First-principles data

crystal	case	theory	reaction energy for hydrolysis to NH<sub>3</sub> [eV per H₂O]
orthorhombic ZnGeN<sub>2</sub>	anion: N	HSE06	-0.41